PBEsol + Boltzmann transport with a constant mean free path predicts that tetragonal Ca5Pt3 [I4/mcm] (DFT-r2SCAN optimised crystal structure) (remark: the same calculation in r2SCAN missed its lab check) has a 295 K Hall concentration (unsigned, from the mean Hall coefficient) of 5.96 ×10²² cm⁻³ and a ratio of Hall mobility to mean free path (in nm) at 295 K of 0.309 cm²/Vs.